Simulation summary

C24H12I4N2 in P-1, #2 by r2SCAN+rVV10 -> mh at 6° to [100] 0.63 mₑ, mh* (4° from b) 8.2 mₑ
LaY2Ni3In3 in Amm2, #38 by r2SCAN -> average La Bader charge 1.23 e, average Y Bader charge 1.60 e, average Ni Bader charge -1.07 e, average In Bader charge -0.40 e
K3AuO2 in P4_2/mnm, #136 by HSE06 -> calculated minimum direct band gap 3.61 eV, calculated fundamental gap including spin–orbit effects 3.43 eV, calculated smallest direct gap including spin–orbit coupling (SOC) 3.48 eV
MgNiGe2O6 in C2/c, #15 by r2SCAN+U -> elastic constant C46 19.5 GPa
Cs2KNp3S8 in R3m, #160 by r2SCAN+rVV10 -> band center ε_5f − E_VBM of occupied Np states -0.98 eV, sulfur 3p occupation number per atom 4.6, band center ε_3p − E_VBM of occupied S states -2.04 eV
HfNb2Si in Cmcm, #63 by r2SCAN -> Hf-5d N(EF) per eV per Hf atom 0.77, Nb-4d N(EF) per eV per Nb atom 0.92, Si-3p N(EF) per eV per Si atom 0.19
TiWCrMn in F-43m, #216 by r2SCAN -> magnetization 0.17 T, P(EF) -73 %
Y8C3OSe4 in R-3m, #166 by r2SCAN -> E_form -1.7 eV/atom
Y2Ni3IrP4 in P-4m2, #115, 193Ir nuclear gamma resonance (NGR) spectrum by r2SCAN -> isomer shift (IS) at the Ir site relative to Ir metal -0.32 mm/s
K2Cu(C2O4)2·4H2O in P2_1/c, #14 by r2SCAN+rVV10 -> electron density-of-states effective mass 22 mₑ, effective DOS Nc (T = 300 K) 2.6e+21 cm⁻³, energy offset of the next same-spin conduction band 0.00 eV, separation between the spin-up and spin-down conduction band minima 1.10 eV, m*_DOS,h 18 mₑ, effective DOS Nv (T = 300 K) 1.9e+21 cm⁻³
Ba2SrWO6 in I4/m, #87 by r2SCAN -> energy above the ground-state hull 0.0 meV per atom, cohesive energy (E_coh) 6.08 eV/atom, D_calc 6.74 g cm⁻³, spin-orbit-corrected formation energy per atom -2.988 eV/atom
CoPdAu in P4/nmm, #129 by r2SCAN -> DOS at the Fermi level 0.70 per eV per atom
AgBiOF2 in Cmcm, #63 by HSE06 -> calculated minimum direct band gap 2.77 eV, calculated fundamental gap including spin–orbit effects 2.30 eV, calculated smallest direct gap including spin–orbit coupling (SOC) 2.49 eV
Ba2Sb3 in P2_1/c, #14 by r2SCAN+rVV10 -> shear modulus μ 18.0 GPa, modulus of elasticity 45.5 GPa, lateral contraction ratio ν 0.27, D_calc 5.68 g cm⁻³, hydrostatic bulk modulus 32.3 GPa, universal elastic anisotropy (AU) 0.06
Hf5MoZn4 in P4/mmm, #123 by r2SCAN -> D(EF) with spin-orbit interaction 0.44 per eV per atom
BiRhCl6 in C2, #5 by r2SCAN+rVV10 -> energy above the ground-state hull 40 meV per atom, cohesive energy (E_coh) 3.07 eV/atom, D_calc 4.13 g cm⁻³, spin-orbit-corrected formation energy per atom -0.993 eV/atom